Calculated properties

* low-density a-InGaZnO₄ model with ρ = 5.24 g·cm⁻³, In atom (neighbours O at 2.09, 2.10, 2.15, 2.28, 2.34 and 2.40 Å; nearest metal Zn at 3.17 Å; 2.78 Å from the defect) at interstitial H (charge +1; as a hydroxyl; nearest metals Zn at 2.5 Å, Zn at 2.5 Å, In at 2.8 Å, In at 2.8 Å and Ga at 2.9 Å): LAK ΔSCF on r2SCAN geometries (remark: not checked against measurements; a learned potential made the glass; includes a lasting rearrangement of the glass; without the cell's charged background, about 0.2 eV higher per unit of positive charge) XPS chemical shift ΔEb of the In 3d level relative to its mean in the defect-free film 0.27 eV